{"formula": "TiN(111) with a full monolayer of O at the next-layer N lattice sites and 1/3 ML H bonded to O", "case": "reaction O-H* + hexyne → O-(hexyne·H)* (hexyne = 3-hexyne), 0.93 nm² cell, gas at 10 Pa", "xc": "transition-state theory on r2SCAN+rVV10", "remark": "this method missed its lab check on sticking probabilities; a higher saddle may lie on the way; its electronic state is in doubt; the product can fall back, so it assumes a further step that takes 1 s", "log10 of the site-normalized net reaction rate in s⁻¹ at 150 °C, with competing channels neglected": -0.8, "log10 of the site-normalized net reaction rate in s⁻¹ at 250 °C, with competing channels neglected": -2.2, "log10 of the site-normalized net reaction rate in s⁻¹ at 350 °C, with competing channels neglected": -4.2, "log10 of the site-normalized net reaction rate in s⁻¹ at 450 °C, with competing channels neglected": -5.6}
{"formula": "amorphous Ta2O5 with 4.7 OH/nm²", "case": "reaction HfCp(OMe)3 → HfC8H14O3(H)* (in which the surface's O-H bond parts, with what it took from the surface in brackets; HfCp(OMe)3 = (cyclopentadienyl)trimethoxohafnium), 1.27 nm² cell, gas at 10 Pa", "xc": "transition-state theory on optB88-vdW//r2SCAN+rVV10", "remark": "r2SCAN+rVV10 missed its lab check on sticking probabilities; from a constrained structure, not a true saddle; includes a rearrangement of the surface; one patch of a glass that a learned potential made; the product can fall back, so it assumes a further step that takes 1 s; the slab has a lower form; with estimated vibrations", "log10 of the site-normalized net reaction rate in s⁻¹ at 150 °C, with competing channels neglected": 3.7, "log10 of the site-normalized net reaction rate in s⁻¹ at 250 °C, with competing channels neglected": 2.5, "log10 of the site-normalized net reaction rate in s⁻¹ at 350 °C, with competing channels neglected": -1.0, "log10 of the site-normalized net reaction rate in s⁻¹ at 450 °C, with competing channels neglected": -3.5}
{"formula": "model native oxide of Mo: a-MoO3, 4.1 OH nm⁻²", "case": "reaction OH* + H2 → H* + H2O, 1.46 nm² cell, gas at 10 Pa", "xc": "transition-state theory on optB88-vdW//r2SCAN+rVV10", "remark": "r2SCAN+rVV10 missed its lab check on barriers; a higher saddle may lie on the way; a lower path may exist; one patch of a glass that a learned potential made; other bonds change too", "log10 of the site-normalized net reaction rate in s⁻¹ at 150 °C, with competing channels neglected": -17.7, "log10 of the site-normalized net reaction rate in s⁻¹ at 250 °C, with competing channels neglected": -13.1, "log10 of the site-normalized net reaction rate in s⁻¹ at 350 °C, with competing channels neglected": -10.0, "log10 of the site-normalized net reaction rate in s⁻¹ at 450 °C, with competing channels neglected": -7.7}
{"formula": "bare Cu(111)", "case": "reaction Ru(tmm)(CO)3 → Ru(tmm)(CO)2* + CO* (Ru(tmm)(CO)3 = tricarbonyl(trimethylenemethane)ruthenium) at a full inhibitor layer of CF3COOH (bound by CF3COOH → C2O2F3* + ½ H2; 6.1 per nm²), 1.48 nm² cell, gas at 10 Pa", "xc": "transition-state theory on r2SCAN+rVV10", "remark": "not checked against measurements; a surface atom is drawn up, over an unknown barrier; an unconfirmed saddle; the product can fall back, so it assumes a further step that takes 1 s; with estimated vibrations", "log10 of the site-normalized net reaction rate in s⁻¹ at 150 °C, with competing channels neglected": -35.1, "log10 of the site-normalized net reaction rate in s⁻¹ at 250 °C, with competing channels neglected": -30.9, "log10 of the site-normalized net reaction rate in s⁻¹ at 350 °C, with competing channels neglected": -28.0}